First-principles data

Q: What does vdW-DF2 give for a sheet of ZrSnSe4 (Imm2) (2 layers) (remark: doubtful: the gap is so narrow that the bands may be crossed or inverted)?
A: The theoretical band gap is 0.1 eV.

Task: estimate the PBEsol result for Ga substituting for In in Zr4InN2 (Cmcm) (1 in 4) (remark: doubtful: it relaxed to a cell whose proportions differ from the given one's by over 8%).
Answer: substitution energy -0.9 eV

Q: What does PBEsol give for the (11-20) surface of Nb4InB2P (P-6m2) (4.9 Å film)?
A: The density of states within about 0.2 eV of the Fermi level is 0.616 states/eV per atom.

Q: What does LDA give for tetragonal HgSnAs2 (I-42d)?
A: The theoretical gap between filled and empty levels is 0.017 eV.

Q: What does SG4 give for ScAg2In (Fm-3m) (remark: doubtful)?
A: The density of states within about 0.4 eV of the Fermi level is 0.455 states/eV per atom.

Q: What does r2SCAN+D3(BJ) give for triclinic BiTe2Cl4 (P-1)?
A: The formation energy is -0.8 eV per atom.

Task: estimate the r2SCAN result for the (110) surface of MgTb (Pm-3m) (8.0 Å film).
Answer: density of states within about 0.2 eV of the Fermi level 1.874 states/eV per atom, spin polarisation near the Fermi level -51.75 % and largest spin moment on one atom 6.231 μB

Q: What does PBEsol give for rhombohedral PtNi6 (11-20) (R-3m) (3.8 Å film)?
A: The mean distance to the nearest neighbour is 2.341 Å, the distance between the film's outermost nuclei is 2.773 Å and the shortest distance between two atoms is 2.232 Å.

Task: estimate the r2SCAN result for orthorhombic GaAl2As3 (Pmn2_1).
Answer: hole mass (harmonic mean over directions) 0.221 m_e

Task: estimate the MACE-MPA-0 (machine-learned potential) result for tetragonal BaTiPN (P4/nmm).
Answer: volume 20 Å³ per atom

Q: What does vdW-DF2 give for monoclinic Ba2CN2I2 (010) (C2/m) (7.1 Å film)?
A: The theoretical band gap is 2.7 eV.

Q: What does HISS give for tetragonal Sr2Sc2Bi2S (100) (I4/mmm) (4.9 Å film) (remark: doubtful: it includes the strain energy of another functional's geometry)?
A: The surface energy is 0.6 J/m².

Task: estimate the PBEsol result for the Ni_Ru defect in tetragonal MgLaRu2Ge2 (P4mm) (1 in 8).
Answer: density of states within about 0.4 eV of the Fermi level 0.511 states/eV per atom

Q: What does HSE06 give for CoPt2Ni (I4/mmm)?
A: The theoretical band gap is 0.0 eV.

Q: What does rev-vdW-DF2 give for the Pd_Mo defect in 2H-molybdenum disulfide (P6_3/mmc) (1 in 18)?
A: The substitution energy is 4.8 eV.

Task: estimate the HSE06 result for a neutral Al vacancy (next to 6 Al, 7 Cu and 1 Zr) in ZrCu7Al5 (C2) (26-atom cell).
Answer: density of states within about 0.4 eV of the Fermi level 0.297 states/eV per atom

Task: estimate the PET-OMAD-S (machine-learned potential) result for tetragonal Sc3Ir2Zn (P4/mmm).
Answer: volume 17 Å³ per atom

Q: What does HISS give for the neutral V_In defect in orthorhombic InAlBSb3 (Imm2) (30-atom cell)?
A: The density of states within about 0.4 eV of the Fermi level is 0.172 states/eV per atom.

Task: estimate the r2SCAN+D3(BJ)-ATM result for the neutral V_Sr defect in trigonal strontium zinc oxide (P3_121) (36-atom cell, from the pure elements).
Answer: formation energy 8.3 eV

Task: estimate the HSE06 result for tetragonal Au6CuIn2 (001) (P4_2/mnm) (8.0 Å film).
Answer: density of states within about 0.2 eV of the Fermi level 0.323 states/eV per atom

Q: What does HSEsol give for orthorhombic Ru3PtNi2 (100) (Pmma) (5.6 Å film)?
A: The work function is 4.9 eV.

Q: What does PBEsol give for trigonal RaCa2As2 (P-3m1)?
A: The volume is 33 Å³ per atom.

Q: What does HSE06 give for the Li_Ag defect (4-fold site) in orthorhombic Sr2Ag3ZnAl4 (C222) (1 in 9)?
A: The substitution energy is 0.3 eV.

Task: estimate the PET-OMAD-S (machine-learned potential) result for monoclinic In5Sn2 (C2/m).
Answer: formation energy 0.0 eV per atom